Simulation summary

According to SevenNet-0 (machine-learned potential), rhombohedral NaAlSn2O6 (space group R3, No. 146) has a C44 of 71.39 GPa, a maximum phonon frequency at Γ (simulation cell) of 681.9 cm-1, a Voigt-Reuss-Hill Poisson ratio ν_VRH of 0.287, a polycrystalline longitudinal elastic wave velocity v_l of 6.581 km s⁻¹, a polycrystalline transverse sound velocity of 3.599 km s⁻¹ and a Debye characteristic temperature from elastic data of 527.1 K.